DFT results

| Crystal | Space group | Functional | Result |
|---|---|---|---|
| TiFeIr6 | P4/mmm | r2SCAN | shortest Ir–Ir distance 2.67 Å; minimum Fe–Ir interatomic distance 2.69 Å; minimum Ti–Ir interatomic distance 2.71 Å |
| La6As2TeS3 | C2/m, no. 12 | r²SCAN+rVV10 | minimum La–S interatomic distance 2.90 Å; minimum La–As interatomic distance 3.03 Å; minimum La–Te interatomic distance 3.18 Å |